Computed values

formula, space group, case, expt., method, result
CuAl2-type chromium diantimonide, -, nonmagnetic calculation, "CrSb2 (loellingite, Pnnm): density 7.25 g/cm³ (80 K)", r²SCAN, crystal density 8.54 g/cc; cohesive energy Ec 2.48 eV atom⁻¹; density of states at the Fermi level 1.007 per eV per atom
rhombohedral NiSi16N31, "R3, no. 146", -, -, r²SCAN, crystal density 4.34 g/cc; E_hull (compound itself excluded from the hull) 516 meV atom⁻¹; cohesive energy Ec 5.23 eV atom⁻¹
orthorhombic SnIn5Sb3Te, "C2221, no. 20", -, -, r²SCAN+rVV10, crystal density 5.60 g/cc; E_hull (compound itself excluded from the hull) 10 meV atom⁻¹; cohesive energy Ec 2.96 eV atom⁻¹
monoclinic Bi3TeS6, "P21/m, no. 11", -, -, r²SCAN+rVV10, crystal density 5.80 g/cc; E_hull (compound itself excluded from the hull) 78 meV atom⁻¹; cohesive energy Ec 3.12 eV atom⁻¹; density of states at the Fermi level 0.04 per eV per atom
monoclinic MoTmO4, "P2/c, no. 13", nonmagnetic calculation, -, r²SCAN, crystal density 7.83 g/cc; density of states at the Fermi level 0.437 per eV per atom
rhombohedral Ag2TeBr6, "R-3, no. 148", -, -, r²SCAN+D4, crystal density 5.12 g/cc; E_hull (compound itself excluded from the hull) 4 meV atom⁻¹
monoclinic Bi2SnIn2, "C2/m, no. 12", -, -, r²SCAN+rVV10, crystal density 8.74 g/cc; E_hull (compound itself excluded from the hull) 124 meV atom⁻¹; cohesive energy Ec 2.68 eV atom⁻¹; density of states at the Fermi level 0.42 per eV per atom
triclinic Cr8Sc7LaTe8O48, "P-1, no. 2", -, -, HSE06, crystal density 5.38 g/cc; E_hull (compound itself excluded from the hull) 33 meV atom⁻¹
orthorhombic Ni3Co7, "Amm2, no. 38", -, -, r²SCAN, crystal density 9.15 g/cc; E_hull (compound itself excluded from the hull) 22 meV atom⁻¹; cohesive energy Ec 4.70 eV atom⁻¹; density of states at the Fermi level 0.74 per eV per atom
corundum-type Ti2O3, R-3c, -, "density 4486 kg/m³, or 4.486 g/cm³ (corundum, calculated density), cohesive energy 6.666 eV per atom", r²SCAN+rVV10, crystal density 4.66 g/cc; E_hull (compound itself excluded from the hull) 19 meV atom⁻¹; cohesive energy Ec 6.90 eV atom⁻¹; density of states at the Fermi level 0.22 per eV per atom
tetragonal Eu4SrO5, "I4/m, no. 87", -, -, r²SCAN, crystal density 7.89 g/cc; E_hull (compound itself excluded from the hull) 13 meV atom⁻¹; cohesive energy Ec 5.48 eV atom⁻¹; density of states at the Fermi level 0.41 per eV per atom
monoclinic V2ZrCaO8, "C2/c, no. 15", -, -, r²SCAN+rVV10, crystal density 3.95 g/cc; E_hull (compound itself excluded from the hull) -30 meV atom⁻¹; cohesive energy Ec 6.52 eV atom⁻¹
Nb4N5, I4/m, -, -, r²SCAN+rVV10, crystal density 7.28 g/cc; E_hull (compound itself excluded from the hull) 29 meV atom⁻¹; cohesive energy Ec 6.97 eV atom⁻¹; density of states at the Fermi level 0.19 per eV per atom
tetragonal PbTl4Te3, "I4/mcm, no. 140", -, "density 9.161 g/cm³ (tetragonal, calculated from measured lattice parameters, X-ray)", r²SCAN+rVV10, crystal density 9.05 g/cc; E_hull (compound itself excluded from the hull) -15 meV atom⁻¹; cohesive energy Ec 2.90 eV atom⁻¹
rhombohedral Ga3Co4Ge, "R3, no. 146", -, -, r²SCAN, crystal density 8.83 g/cc; E_hull (compound itself excluded from the hull) 49 meV atom⁻¹; cohesive energy Ec 4.01 eV atom⁻¹; density of states at the Fermi level 0.77 per eV per atom
monoclinic Bi4Sb2S9, "P21/m, no. 11", -, -, r²SCAN+rVV10, crystal density 6.06 g/cc; E_hull (compound itself excluded from the hull) 8 meV atom⁻¹; cohesive energy Ec 3.30 eV atom⁻¹
orthorhombic AlBa3Sb3, "Cmce, no. 64", -, "density 4.998 g/cm³ (orthorhombic, X-ray density)", r²SCAN+rVV10, crystal density 4.96 g/cc; E_hull (compound itself excluded from the hull) -29 meV atom⁻¹; cohesive energy Ec 3.82 eV atom⁻¹
tetragonal Pd2YSr, "P4/mmm, no. 123", -, -, r²SCAN, crystal density 6.87 g/cc; E_hull (compound itself excluded from the hull) 19 meV atom⁻¹; cohesive energy Ec 4.28 eV atom⁻¹; density of states at the Fermi level 0.55 per eV per atom
orthorhombic SnY2Se, "Cmcm, no. 63", -, -, r²SCAN, crystal density 6.02 g/cc; E_hull (compound itself excluded from the hull) 49 meV atom⁻¹; cohesive energy Ec 4.94 eV atom⁻¹; density of states at the Fermi level 0.45 per eV per atom
tetragonal ordered HgTe0.75Se0.25, "P-4m2, no. 115", -, -, r²SCAN+rVV10, crystal density 7.89 g/cc; E_hull (compound itself excluded from the hull) 13 meV atom⁻¹; cohesive energy Ec 1.82 eV atom⁻¹; density of states at the Fermi level 0.01 per eV per atom
KSbS2, C2/c, -, "density 3.26 g/cm³ (monoclinic, X-ray density)", r²SCAN+rVV10, crystal density 3.26 g/cc; E_hull (compound itself excluded from the hull) -24 meV atom⁻¹; cohesive energy Ec 3.32 eV atom⁻¹
Dy2O2(CN2), P-3m1, -, -, r²SCAN+rVV10, crystal density 6.86 g/cc; E_hull (compound itself excluded from the hull) -71 meV atom⁻¹
Ca9Si5, P63/m, -, -, r²SCAN, crystal density 2.19 g/cc; E_hull (compound itself excluded from the hull) 51 meV atom⁻¹; cohesive energy Ec 3.51 eV atom⁻¹
Ti4C3N, I-43m, no spin, -, r²SCAN, crystal density 5.03 g/cc; cohesive energy Ec 7.05 eV atom⁻¹; density of states at the Fermi level 0.206 per eV per atom
orthorhombic ZnCu24Ba7O32, "Fmm2, no. 42", -, -, PBEsol, crystal density 5.52 g/cc; E_hull (compound itself excluded from the hull) 61 meV atom⁻¹; density of states at the Fermi level 0.14 per eV per atom
triclinic ReCd7Hg8Te8S8, "P1, no. 1", -, -, r²SCAN, crystal density 6.65 g/cc; E_hull (compound itself excluded from the hull) 200 meV atom⁻¹; cohesive energy Ec 2.18 eV atom⁻¹; density of states at the Fermi level 0.12 per eV per atom
orthorhombic Mg4La3Si4, "Immm, no. 71", -, -, r²SCAN, crystal density 4.01 g/cc; E_hull (compound itself excluded from the hull) 41 meV atom⁻¹; cohesive energy Ec 3.92 eV atom⁻¹; density of states at the Fermi level 0.47 per eV per atom
β-magnesium molybdate, "C2/m, no. 12", -, -, r²SCAN, crystal density 3.81 g/cc; E_hull (compound itself excluded from the hull) -46 meV atom⁻¹; cohesive energy Ec 5.61 eV atom⁻¹
orthorhombic Al3Co2La3, "Cmcm, no. 63", -, -, r²SCAN, crystal density 5.80 g/cc; E_hull (compound itself excluded from the hull) 118 meV atom⁻¹; cohesive energy Ec 4.28 eV atom⁻¹; density of states at the Fermi level 0.55 per eV per atom
tetragonal Ir2ZrSi2, "I4/mmm, no. 139", -, -, r²SCAN, crystal density 11.41 g/cc; E_hull (compound itself excluded from the hull) 17 meV atom⁻¹; cohesive energy Ec 6.85 eV atom⁻¹; density of states at the Fermi level 0.31 per eV per atom
zinc-blende AlAs, F-43m, -, "density 3.74 g/cm³ (zincblende, 300 K), cohesive energy 179 kcal/mol (zincblende)", r²SCAN+rVV10, crystal density 3.73 g/cc; E_hull (compound itself excluded from the hull) -606 meV atom⁻¹; cohesive energy Ec 4.01 eV atom⁻¹
tetragonal Fe4Mn3, "I4/mmm, no. 139", -, -, r²SCAN, crystal density 7.29 g/cc; E_hull (compound itself excluded from the hull) 62 meV atom⁻¹; cohesive energy Ec 3.99 eV atom⁻¹; density of states at the Fermi level 0.75 per eV per atom